Calculated properties

Formula  Symmetry  System  Functional  Result
hexagonal Ga₂Pu  P6/mmm, no. 191  -  r2SCAN-L  total magnetic moment per atom 1.86 μ_B/atom
CoSe  -  sheet, two layers, turned 180°, Se over Se  r2SCAN  electron work function 4.49 eV
cubic Cr₃Ge  Pm-3n, no. 223  -  PBEsol  formation enthalpy -0.17 eV atom⁻¹
HfZrCu2Ga2  P-3m1  1 + 1 superlattice  PBEsol  polycrystalline shear wave velocity 2.893 km s⁻¹; Debye temperature from elastic constants 380.6 K